{"formula": "amorphous SiO2 with 4.1 OH per nm²", "case": "band of the Si-O stretch of OH bonded to Si (mixed with the motion of the slab's own bonds; the lower in wavenumber of 2 such; 3 modes per cell), 1.5 nm² cell", "xc": "HSE06-D3(BJ)", "remark": "one small patch, and a learned potential made the glass", "mean length of the stretching bonds [Å]": 1.624}
{"formula": "gas-phase reaction SiCl(CH₃)(OCH₃)₂ + CH₃OH → SiCl(OCH₃)₃ + CH₄", "xc": "ωB97M-V//ωB97X-D3(BJ)", "Eckart tunneling factor at the highest transition state (100 °C)": 3.5, "Eckart tunneling factor at the highest transition state (200 °C)": 2, "Eckart tunneling factor at the highest transition state (300 °C)": 1.6, "Eckart tunneling factor at the highest transition state (400 °C)": 1.4}
{"formula": "gas-phase dissociative ionization e⁻ + Se(NH2)(NHtBu) → Se(NHtBu) + NH2⁺ + 2 e⁻", "xc": "B2GP-PLYP-D3(BJ)//ωB97X-D3(BJ)", "remark": "not checked against measurements", "thermochemical threshold energy at 0 K [eV]": 13.22}
{"formula": "Cu(111) (clean surface)", "case": "Ge atom (bonded to 4 O, and to Cu of the surface) of intact adsorbed Ge(OMe)4, coverage 1.14 per nm²", "xc": "r2SCAN+rVV10", "remark": "at best metastable, as a reacted form is lower", "shortest bond length Ge-O [Å]": 1.79, "longest bond length Ge-O [Å]": 2.05, "bond length Ge-Cu (to the surface) [Å]": 2.35, "height above the adsorbate-free surface's top heavy atom [Å]": 2.2}